Simulation summary

## Sr<sub>4</sub>TiCoO<sub>8</sub> (Cmmm), under 12 GPa pressure
SOGGA11 results
density of states within about 0.4 eV of the Fermi energy: 0.332 states/eV per atom
spin polarization around the Fermi energy: -65.37 %
maximum local spin moment: 0.699 μB

## In<sub>3</sub>Al<sub>3</sub>P<sub>5</sub>Sb (P3m1), (10-10) plane strained biaxially by -3%
DFT-r2SCAN results
density of states within about 0.4 eV of the Fermi energy: 0.062 states/eV per atom
strain energy: 19.22 meV atom⁻¹
average in-plane stress (tensile positive): -4.276 GPa

## CaCoNiSi<sub>2</sub> (I-4m2)
DFT-PBEsol results
density of states within about 0.4 eV of the Fermi energy: 0.649 states/eV per atom

## NbSn3S5Se3 (Cm), at 2 GPa
DFT (LDA) results
density of states within about 0.4 eV of the Fermi energy: 0.313 states/eV per atom